DFT results

According to r2SCAN meta-GGA, Pd2Nb [Immm] has a lattice parameter along the a axis of 2.832 Å, a b of 3.924 Å, a unit-cell parameter c of 8.413 Å, a theoretical density of 10.86 g/cm^3, an average nearest-neighbour interatomic distance of 2.795 Å and a shortest Nb–X distance (X in the first shell) of 2.795 Å.

According to r2SCAN meta-GGA, Al5N3PAs [Imm2] (biaxially strained by +1% in the (010) plane) has a lattice parameter along the a axis of 3.506 Å, a b of 3.447 Å, a unit-cell parameter c of 23.57 Å, a theoretical density of 3.298 g/cm^3, an average nearest-neighbour interatomic distance of 2.072 Å and a shortest As–X distance (X in the first shell) of 2.351 Å.

According to DFT (PBEsol), Ir5RhCo10 [C222] has a lattice parameter along the a axis of 5.082 Å, a b of 14.51 Å, a unit-cell parameter c of 5.082 Å, a theoretical density of 14.65 g/cm^3 and an average nearest-neighbour interatomic distance of 2.516 Å.

According to r2SCAN meta-GGA, Cu2CdGeSe3Te [Cm] has a lattice parameter along the a axis of 8.334 Å, a b of 8.303 Å, a unit-cell parameter c of 6.980 Å, a theoretical density of 5.742 g/cm^3, an average nearest-neighbour interatomic distance of 2.465 Å and a cell angle beta (conventional cell) of 125.9 degrees.